With rev-vdW-DF2, we obtain for the reaction CH2OH* → CHOH* + H* on Si-terminated tetragonal WSi2(112) a C-H bond length in the transition state (breaking bond) of 1.91 Å, a magnitude of the imaginary frequency at the transition state in the rigid-slab approximation of 577 cm^-1, a total net Bader charge of the adsorbed species in the TS geometry of -0.96 e and a ΔZPE‡ (forward) of -0.18 eV.

With PBEsol ΔSCF on r2SCAN+rVV10 geometries, we obtain for an O atom (bonded to Ru, and to 2 Ti of the surface) of intact adsorbed RuO4 on (111)-oriented TiN with O on every N site of the next growth layer and H attached to one of every three such O atoms (θ = 1.08 nm⁻²) (remark: its lab check passed, but had no case like this; an idealized termination; partly dissociated, with a bond stretched by over 18%; a bond of the surface opens) an O 1s BE (vs. EF, one-point calibration to experiment) of 530.35 eV.

With HSE06 hybrid DFT, we obtain for As on Y's site in YAG (Y3Al5O12) [Ia-3d] (with the pure elements as reservoirs) (remark: a hybrid suits this metal reservoir poorly; not checked against measurements) an E_form (EF at midgap) of 8.55 eV, an equilibrium charge state for a mid-gap Fermi level of 0.00 e, a formation energy at the VBM for charge state +2 of 5.34 eV and a formation energy at the VBM for charge state 0 of 8.55 eV.

Calculations on the conversion of [MoO2(OH)2(H2O)] to [MoO2(C2H5O2)(OH)(H2O)] in water with uptake of C2H6O2 and release of H2O (ligand, in any protonation state: ethylene glycol) with r2SCAN-D4/SMD//B3LYP-D4 with no outer waters (remark: not checked against measurements, and ωB97M-V/SMD's mean absolute error on binding constants is 8.1 log units) yield a decadic logarithm of Keq at 25 °C of 2.3.

Calculations on B–N bond cleavage in adsorbed BN, leaving B* and N*, on TaSi2(10-12) with Si termination with optB88-vdW//rev-vdW-DF2 (remark: not checked against measurements; the surface itself rearranges) yield a ΔrE for separately adsorbed species of -0.21 eV.

Calculations on a Cl interstitial defect in silicon (Si) (net spin moment: 0 μB for charge +1, 1 μB for charge 0) with DD-r2SCAN (remark: such values missed their lab check) yield a vertical excitation energy from the defect level to the CBM, initial charge state 0 of 0.23 eV and a vertical emission energy for radiative hole capture at charge state 0 of 0.92 eV.

Calculations on a Fe interstitial defect in zincblende GeSi with r2SCAN with HSE06 band edges (remark: a lower state may be missing; a further charge may be stable) yield a most positive thermodynamically stable charge state of 1 e and a lowest stable charge state of 0.00 e.

With PBE0-D3(BJ)//ωB97X-D3(BJ), we obtain for the gas-phase DI channel e⁻ + SnCl3Br → 2e⁻ + SnCl3⁺ + Br (remark: not checked against measurements) a thermochemical onset at 0 K of 11.68 eV.

With r2SCAN meta-GGA, we obtain for a Zn atom (bonded to 3 O; 2.61 Å from the defect) at interstitial H (charge -1; as a hydroxyl; nearest metals In at 2.6 Å, Zn at 2.6 Å, In at 2.7 Å, Zn at 2.7 Å and In at 2.8 Å) in a-In–Ga–Zn–O with cation ratio In:Ga:Zn = 5:1:6 (remark: such values missed their lab check; a learned potential made the glass; the structure isn't a minimum in HSE06; it may ionize in a larger cell; metals trap two of the electrons, and in HSE06 such forms are almost never as stable as charge +1) a ⁶⁷Zn quadrupole coupling C_Q (eQV_zz/h) of 52.7 MHz and an electric field gradient asymmetry parameter of 0.19.

With rev-vdW-DF2, we obtain for an adlayer of CO on Si-terminated NiSi2(111) (1.15 nm² cell) (remark: at best metastable in rev-vdW-DF2) a Φ at 7.8 adsorbates per nm² of 5.31 eV, an average Bader charge per adsorbate at a coverage of 7.8 nm⁻² of -0.58 e, a Φ at 9.5 adsorbates per nm² of 5.37 eV and an average Bader charge per adsorbate at a coverage of 9.5 nm⁻² of -0.56 e.

With LAK on r2SCAN geometries, we obtain for an O atom (bonded to 1 In and 2 Ga at 1.82 to 2.14 Å) in a-In–Ga–Zn–O with cation ratio In:Ga:Zn = 2:1:1 (quenched, defect-free, sample ID 4) (remark: such values missed their lab check; a learned potential made the glass) an oxygen-17 quadrupolar coupling C_Q of 5.41 MHz.

Calculations on the reaction in water in which the HO2⁻ anion oxidizes the Si–H bond of Si(OH)F2-H (3 extra explicit H2O, [etchant] = 1 M, multistep oxidation pathway) with DLPNO-CCSD(T)/CBS//B3LYP-D4 plus ωB97M-V/SMD solvation (remark: this method missed its lab check) yield a G(reactant complex) − G(separated reactants) at 25 °C of -28.6 kJ mol⁻¹, a G(adduct intermediate) − G(separated reactants) at 25 °C of -41.2 kJ mol⁻¹, a TS2 free energy relative to the sum of the isolated reactants (H-O forms as Si-H and O-O break with H transfer, T = 25 °C) of 16.9 kJ mol⁻¹ and a ΔGPC relative to isolated reactants (T = 25 °C) of -506.1 kJ mol⁻¹.